Calculated properties

At the DFT (r2SCAN) level, Ca1 Cu2 Ge1 (P63/mmc, hexagonal) shows an E_form of -0.30 eV atom⁻¹.
At the r2SCAN+rVV10 level, K3AcNp2Se6 (C2/m) shows a K 3p electron count per atom (filled states) of 6.0, an occupied K 3p band center relative to the valence band maximum of -14.32 eV, an Ac 6d electron count per atom (filled states) of 1.8, an Ac 5f electron count per atom (filled states) of 0.4, an occupied Ac 5f band center relative to the valence band maximum of -2.39 eV and a Np 6d electron count per atom (filled states) of 1.9.
According to DFT (r2SCAN), SrCaGa2 (Cmcm) has a V/N of 29.0 Å3/atom.
According to DFT (r2SCAN), PdZn2In (Cmcm) has a mean Bader atomic volume of palladium of 18.8 Å^3, a mean Bader atomic volume of zinc of 15.0 Å^3 and a mean Bader atomic volume of indium of 19.2 Å^3.